Simulation summary

Calculations on La-doped wurtzite Zn0.67Mg0.33O with La on 8.33% of cation sites and charge-compensating vacancies on 4.17% of cation sites (fully relaxed Zn26Mg16La4O48 supercell, one special quasi-random structure) with DFT (LDA) (remark: the same calculation in HSE06 missed its lab check) yield a theoretical E_g (counting any defect levels) of 1.78 eV. With HSE06 on r²SCAN+rVV10 geometries, we obtain for Pca2₁ ZrO2 with an uncompensated oxygen-vacancy concentration of 3.12% of the O sublattice (zero stress, Zr32O62 supercell, homogeneous polarization switching via the tetragonal phase) a theoretical E_g (at the transition state) of 1.96 eV. Calculations on anatase TiO2 with 2 Al for Ti and 1 O vacancy in 8 formula units (lowest arrangement found, (001) film at +2% biaxial strain, space group P-1) with DD-PBE0 on r²SCAN+rVV10 geometries (remark: not checked against measurements) yield a theoretical E_g of 4.55 eV. Calculations on wz-ZnO:Na,Al with 8.33% Na and 8.33% Al as percentages of all cation sites (fully relaxed Zn40Na4Al4O48 supercell, one special quasi-random structure) with DFT-HSE06 (remark: this method missed its lab check) yield a theoretical E_g (counting any defect levels) of 2.46 eV. With DD-PBE0 on r²SCAN+rVV10 geometries, we obtain for rock salt barium oxide (Fm-3m) a theoretical E_g of 3.90 eV. Measurements on it find a band gap of 4.2 eV (single crystal). Calculations on an antiparallel bilayer of HfS2 in AbC AcB stacking (under a vertical pressure of 4 GPa, sites lettered from the bottom, anions in capitals) with DFT (LDA) (remark: not checked against measurements) yield a theoretical E_g of 0.87 eV. Calculations on Pca2₁ ZrO2 with 3.12% Sc on cation sites and 1.56% F on anion sites (σ = 0, Zr31ScO63F SQS (one configuration), lowest path found for P reversal of 32 f.u., no constraint on the path) with HSE06 on r²SCAN+rVV10 geometries yield a theoretical E_g (at the transition state) of 5.78 eV. With DFT-HSE06, we obtain for polar orthorhombic (Pca21) ZrO2 with Y on 12.5% of the cation sites and compensating vacancies on 3.12% of the O sites, with the dopants filling adjacent cation planes in turn, normal to the polar phase's a axis (stress-free, Zr28Y4O62 cell) (remark: not checked against measurements; the polar phase is strongly distorted) a theoretical E_g (counting any defect levels) of 5.41 eV. Calculations on HfO2:Ba (Pca2₁, 3.12% cation-site substitution, 1.56% of O sites vacant for charge balance) ((001) film, equibiaxial strain +2%, one SQS realization, cell contents Hf31BaO63) with HSE06 on r²SCAN+rVV10 geometries (remark: not checked against measurements) yield a theoretical E_g (counting any defect levels) of 5.36 eV. With DFT-r2SCAN, we obtain for neodymium-doped wurtzite AlN (25% of cation sites) (fully relaxed Al36Nd12N48 supercell, one special quasi-random structure) (remark: the same calculation in HSE06 missed its lab check; 4f levels left out) a theoretical E_g (counting any defect levels) of 2.76 eV. With rev-vdW-DF2, we obtain for a van der Waals heterostructure of monolayer MoS2 on polar monolayer Ga2S3 (α-In2Se3 structure) (2×2/√3×√3 stacking, 30° rotation, mismatch taken up by the polar layer, its dipole and fourfold-coordinated side facing MoS2) (remark: not checked against measurements) a theoretical E_g of 1.33 eV. With HSE06 on r²SCAN+rVV10 geometries, we obtain for wurtzite Al0.67Sc0.33N with La on 16.7% of the cation sites ((0001) film at +2% biaxial strain, one quasi-random Al24Sc16La8N48 cell, uniform polarization reversal through the layered hexagonal structure) a theoretical E_g (at the transition state) of 2.03 eV. Calculations on gallium-doped wurtzite AlN (8.33% of cation sites) (zero stress, single Al44Ga4N48 SQS, homogeneous polarization switching via the nonpolar h-BN-like phase) with HSE06 on r²SCAN+rVV10 geometries yield a theoretical E_g (at the transition state) of 4.48 eV. Calculations on HfO2 (polar orthorhombic, Pca2_1) with Sc on 6.25% of cation sites and O-site vacancies of which 1.56% of O sites are compensating and 1.56% uncompensated (fully relaxed Hf30Sc2O62 supercell, one special quasi-random structure) with DFT-HSE06 (remark: not checked against measurements) yield a theoretical E_g (counting any defect levels) of 2.48 eV. Calculations on wz-GaN:Zn,Hf with 25% Zn and 25% Hf as percentages of all cation sites (σ = 0, Ga24Zn12Hf12N48 SQS (one configuration), lowest path found for P reversal of 48 f.u., no constraint on the path) with HSE06 on r²SCAN+rVV10 geometries yield a theoretical E_g (at the transition state) of 2.38 eV. With HSE06 on r²SCAN+rVV10 geometries, we obtain for charge-compensated Ba-doped tetragonal ZrO2 (P42/nmc) with Ba on 3.12% of cation sites and vacancies on 1.56% of O sites (epitaxially strained to the (001) plane of the polar phase at -2% biaxial strain, in its own lowest-energy orientation, single Zr31BaO63 SQS) (remark: not checked against measurements) a theoretical E_g (counting any defect levels) of 5.52 eV. Calculations on the 180° domain wall on the (10-10) plane in wurtzite ZnO (IDB* model of the zigzag inversion domain boundary, ε_11 = ε_22 = +1% (3 = polar axis)) with r²SCAN+rVV10 (remark: not checked against measurements; small changes of the gap are unreliable) yield a theoretical E_g (of a single domain, on the supercell's k-mesh) of 1.22 eV, a theoretical E_g (with the walls, on the supercell's k-mesh) of 1.21 eV, a valence-band edge shift with respect to the single domain of 0.03 eV and a ΔE_CBM (vs. single domain) of 0.02 eV. Calculations on a 180° domain wall on the (100) plane of Pca2_1 HfO2 (with the tetragonal pattern reversed and the polar layers in register, strained across the polar axis by +1.5% along a and 0% along b) with r²SCAN+rVV10 (remark: not checked against measurements) yield a theoretical E_g (of a single domain, on the supercell's k-mesh) of 4.98 eV, a theoretical E_g (with the walls, on the supercell's k-mesh) of 4.67 eV, a valence-band edge shift with respect to the single domain of 0.23 eV and a ΔE_CBM (vs. single domain) of -0.08 eV. With DFT (LDA), we obtain for zb-Al0.67Sc0.33N:In with In on 16.7% of cation sites (fully relaxed Al24Sc16In8N48 supercell, one special quasi-random structure) (remark: the same calculation in HSE06 missed its lab check) a theoretical E_g (counting any defect levels) of 2.77 eV. With r²SCAN+rVV10, we obtain for lutetium-doped wurtzite AlN (33.3% of cation sites) ((0001) film, equibiaxial strain -2%, one SQS realization, cell contents Al32Lu16N48) (remark: the same calculation in HSE06 missed its lab check) a theoretical E_g (counting any defect levels) of 3.65 eV. With HSE06 on r²SCAN+rVV10 geometries, we obtain for wurtzite AlN with Ca on 16.7% of the cation sites and Ta on 8.33% of the cation sites (stress-free, one quasi-random Al36Ca8Ta4N48 cell, uniform polarization reversal through the layered hexagonal structure) a theoretical E_g (at the transition state) of 1.97 eV. With DFT-PBEsol, we obtain for monoclinic (P21/c) Hf0.5Zr0.5O2 with Mg on 6.25% of the cation sites and compensating vacancies on 3.12% of the O sites (clamped to the polar phase's (001) plane at +2% biaxial strain, in its own lowest orientation, one quasi-random Hf15Zr15Mg2O62 cell) (remark: not checked against measurements) a theoretical E_g (counting any defect levels) of 3.66 eV. With DFT (LDA), we obtain for perovskite BaTiO3:Ge (1 Ge_Ti per 8 f.u.) (sp. gr. R3m, zero applied stress) (remark: not checked against measurements) a theoretical E_g of 2.08 eV. Calculations on rs-AlN with 25 cation% Zn and 25 cation% Ti (fully relaxed Al24Zn12Ti12N48 supercell, one special quasi-random structure) with DFT (LDA) (remark: the same calculation in HSE06 missed its lab check) yield a theoretical E_g (counting any defect levels) of 0.79 eV. Calculations on antipolar Pbca-ZrO2 with 3.12% of the host cations replaced by strontium and 1.56% of the oxygen sites left vacant to compensate (epitaxially strained to the (001) plane of the polar phase at -3% biaxial strain, in its own lowest-energy orientation, single Zr31SrO63 SQS) with DFT (LDA) (remark: not checked against measurements) yield a theoretical E_g (counting any defect levels) of 3.74 eV. With HSE06 on r²SCAN+rVV10 geometries, we obtain for LaScO3 with the ilmenite structure (sp. gr. R-3, zero applied stress) (remark: not checked against measurements; the ilmenite-type cell's phonons weren't tested) a theoretical E_g of 5.60 eV. Calculations on polar orthorhombic (Pca21) Hf0.5Zr0.5O2 with Y on 12.5% of the cation sites and Ta on 12.5% of the cation sites (stress-free, one quasi-random Hf12Zr12Y4Ta4O64 cell, uniform polarization reversal with the polar and spacer layers swapping roles) with HSE06 on r²SCAN+rVV10 geometries (remark: another path to the same state is lower) yield a theoretical E_g (at the transition state) of 5.72 eV. Calculations on tetragonal (P42/nmc) Hf0.5Zr0.5O2 with Er on 12.5% of the cation sites and compensating vacancies on 3.12% of the O sites (stress-free, one quasi-random Hf14Zr14Er4O62 cell) with r²SCAN+rVV10 (remark: not checked against measurements; 4f levels left out) yield a theoretical E_g (counting any defect levels) of 4.47 eV. Calculations on (Mg, Ta) co-doped layered hexagonal AlN with 16.7% Mg and 8.33% Ta on the cation sites, layers held flat (epitaxially strained to the (0001) plane of the wurtzite phase at -1% biaxial strain, single Al36Mg8Ta4N48 SQS) with HSE06 on r²SCAN+rVV10 geometries (remark: this method missed its lab check) yield a theoretical E_g (counting any defect levels) of 1.47 eV. Calculations on a (001)-oriented TiO2/GeO2 superlattice in the rutile structure (3 and 1 cation planes in turn, stress-free, space group Amm2) with DD-PBE0 on r²SCAN+rVV10 geometries (remark: not checked against measurements) yield a theoretical E_g of 3.00 eV. With HSE06 on r²SCAN+rVV10 geometries, we obtain for polar orthorhombic (Pca21) ZrO2 with Nd on 6.25% of the cation sites and compensating vacancies on 1.56% of the O sites (stress-free, one quasi-random Zr30Nd2O63 cell, uniform polarization reversal through the tetragonal structure) (remark: 4f levels left out) a theoretical E_g (at the transition state) of 4.97 eV. With HSE06 on r²SCAN+rVV10 geometries, we obtain for 3L-MoSe2 in the AbA/BcB/CaC configuration (stacking written from the bottom layer up, anion sites capitalized) (remark: not checked against measurements) a theoretical E_g of 1.62 eV.